1. ordered Hf₀.₅Ti₀.₅SnS₄ [C2/m], [100]–[010] shear strain: +4.5%: MACE-MPA-0+D3(BJ) (machine-learned potential) total energy per atom referenced to zero strain 4.084 meV atom⁻¹, shear stress 1.315 GPa
2. cubic rubidium copper trifluoride: DFT-PBE cell volume per atom 14.2 Å³/atom